Computed values

| crystal | symmetry | case | theory | remark | conduction band minimum below the vacuum level [eV] |
|---|---|---|---|---|---|
| AuGaBrI3 | P1 | sheet, 2 layers | rev-vdW-DF2 | doubtful | 4.7 |
| Cd2 Hg1 Se1 Te2 (010) | No. 8 | 6.8 Å slab | HSE06 | - | 3.8 |
| Ba1 Bi2 Ca1 Zn1 (100) | No. 36 | 4.8 Å slab | r2SCAN | - | 2.2 |
| InGeS3 | P-31m | sheet, 2 layers | r²SCAN+D3(BJ) | - | 4.6 |
| K2PtH4 | P42/mnm | (100) surface, 11.1 Å film | TM | - | 1.7 |
| α-La2WO6 (010) | - | 8.8 Å slab | BLYP | - | 2.9 |
| Pt1 Se8 Sn1 V2 | No. 12 | 2D form, thickness 1 layer | HSE06+D3(BJ) | doubtful | 5.7 |
| Al4 As3 P1 (11-20) | No. 156 | 4.0 Å slab | SCAN+rVV10 | - | 3.7 |
| Cs4 O4 Ru1 (010) | No. 12 | 9.9 Å slab | PBEsol | - | 2.8 |
| Al2 Ga3 P5 (010) | No. 44 | 9.6 Å slab | HSE06 | - | 4.4 |
| AcLaS4 | Cm | (010) surface, 7.7 Å film | HSE06 | - | 2.4 |
| Mg2NiBr6 | C2/m | sheet, 1 layer | HSE06+D3 | - | 4.1 |
| SrSiO3 | Pna21 | (010) surface, 5.6 Å film | PBEsol | - | 1.5 |
| Hf2 N2 Se1 (010) | No. 71 | 12.3 Å slab | r²SCAN+D3(BJ) | - | 2.9 |
| RbIO3 | Pmn21 | (100) surface, 12.6 Å film | PBEsol | - | 3.1 |
| Pb1 Sn2 Te3 (100) | No. 71 | 4.5 Å slab | HSEsol+SOC | - | 3.8 |